Computed values

According to DFT (r2SCAN), LiMnSb [R-3m] has an electron DOS mass of 2.93 mₑ, a lightest principal electron mass of 1.13 mₑ, a heaviest principal electron mass of 1.28 mₑ, a splitting between the lowest and next conduction bands at the conduction band minimum of 0.32 eV, a density of states effective mass of holes mdh of 1.52 mₑ and an effective hole mass mh* along the direction of smallest mass of 0.35 mₑ.

At the DFT (r2SCAN) level, delafossite silver aluminate [R-3m] shows an electron DOS mass of 0.65 mₑ, a lightest principal electron mass of 0.27 mₑ, a heaviest principal electron mass of 1.06 mₑ, a splitting between the lowest and next conduction bands at the conduction band minimum of 5.00 eV, a density of states effective mass of holes mdh of 9.54 mₑ and an effective hole mass mh* along the direction of smallest mass of 1.32 mₑ.

At the r2SCAN+rVV10 level, SrMg2N2 [P6_3/mmc] shows an electron DOS mass of 0.24 mₑ, a lightest principal electron mass of 0.21 mₑ, a heaviest principal electron mass of 0.27 mₑ, a splitting between the lowest and next conduction bands at the conduction band minimum of 0.68 eV, a density of states effective mass of holes mdh of 1.77 mₑ and an effective hole mass mh* along the direction of smallest mass of 0.58 mₑ.

At the r2SCAN+rVV10 level, Ag2HgSiSe4 [Pc] shows an electron DOS mass of 0.12 mₑ, a lightest principal electron mass of 0.11 mₑ, a heaviest principal electron mass of 0.14 mₑ, a splitting between the lowest and next conduction bands at the conduction band minimum of 1.16 eV, a density of states effective mass of holes mdh of 1.01 mₑ and an effective hole mass mh* along the direction of smallest mass of 0.40 mₑ.

At the DFT (r2SCAN) level, CaCdO2 [R-3m] shows an electron DOS mass of 0.315 mₑ, a lightest principal electron mass of 0.316 mₑ, a heaviest principal electron mass of 0.324 mₑ, a splitting between the lowest and next conduction bands at the conduction band minimum of 4.41 eV, a density of states effective mass of holes mdh of 2.601 mₑ and an effective hole mass mh* along the direction of smallest mass of 0.924 mₑ.

According to DFT (r2SCAN), Li3MnCuAs2 [Pnma] has an electron DOS mass of 0.94 mₑ, a lightest principal electron mass of 0.68 mₑ, a heaviest principal electron mass of 1.57 mₑ, a splitting between the lowest and next conduction bands at the conduction band minimum of 0.17 eV, a density of states effective mass of holes mdh of 0.90 mₑ and an effective hole mass mh* along the direction of smallest mass of 0.14 mₑ.

According to r2SCAN+D4, bismuth oxysulfide [Pnnm] has an electron DOS mass of 0.23 mₑ, a smallest vertical gap to the next band up among states near the conduction band edge of 0.61 eV, a lightest principal electron mass of 0.18 mₑ, a heaviest principal electron mass of 0.38 mₑ, a splitting between the lowest and next conduction bands at the conduction band minimum of 0.74 eV and a density of states effective mass of holes mdh of 2.91 mₑ.

According to DFT (r2SCAN), SrMn2Bi2 [P-3m1] has an electron DOS mass of 2.29 mₑ, a lightest principal electron mass of 0.65 mₑ, a heaviest principal electron mass of 1.59 mₑ, a splitting between the lowest and next conduction bands at the conduction band minimum of 0.80 eV, a density of states effective mass of holes mdh of 0.79 mₑ and an effective hole mass mh* along the direction of smallest mass of 0.29 mₑ.

At the r2SCAN+rVV10 level, Ga2AsS2 [P-3m1] shows an electron DOS mass of 1.96 mₑ, a lightest principal electron mass of 0.39 mₑ, a heaviest principal electron mass of 0.65 mₑ, a splitting between the lowest and next conduction bands at the conduction band minimum of 0.39 eV, a density of states effective mass of holes mdh of 1.52 mₑ and an effective hole mass mh* along the direction of smallest mass of 0.28 mₑ.

According to r2SCAN+rVV10, Li2In2GeSe6 [Cc] has an electron DOS mass of 0.34 mₑ, a lightest principal electron mass of 0.33 mₑ, a heaviest principal electron mass of 0.36 mₑ, a splitting between the lowest and next conduction bands at the conduction band minimum of 0.49 eV, a density of states effective mass of holes mdh of 1.70 mₑ and an effective hole mass mh* along the direction of smallest mass of 0.94 mₑ.

According to r2SCAN+D4, alpha-MoO3 [Pnma] has an electron DOS mass of 2.62 mₑ, a smallest vertical gap to the next band up among states near the conduction band edge of 0.00 eV, a lightest principal electron mass of 0.61 mₑ, a splitting between the lowest and next conduction bands at the conduction band minimum of 0.01 eV, a density of states effective mass of holes mdh of 3.84 mₑ and a minimum VB1–VB2 splitting over states near the VBM of 0.00 eV.

According to DFT (r2SCAN), antimony oxybromide [P4/nmm] has an electron DOS mass of 0.52 mₑ, a lightest principal electron mass of 0.26 mₑ, a heaviest principal electron mass of 1.93 mₑ, a splitting between the lowest and next conduction bands at the conduction band minimum of 0.40 eV, a density of states effective mass of holes mdh of 2.43 mₑ and an effective hole mass mh* along the direction of smallest mass of 0.59 mₑ.